L12 FePd3, at 2.5 GPa by r2SCAN-L => magnetic moment per atom 1.07 μB/atom; vs expt.: FePd3 (Cu3Au type (L1_2), Pm-3m) at ambient pressure: saturation moment per atom = 0.975 μB
MgLa2CoCu in P4/mmm, on the lattice of MgLa2CoAg by AM05 => magnetic moment per atom 0.00 μB/atom
SrCaFeN2 in C2/m, -2.25% uniaxial strain along [100] by MS2 => magnetic moment per atom 0.00 μB/atom
Mn6CN2 in P-31m, at 10 GPa by HISS => magnetic moment per atom 2.89 μB/atom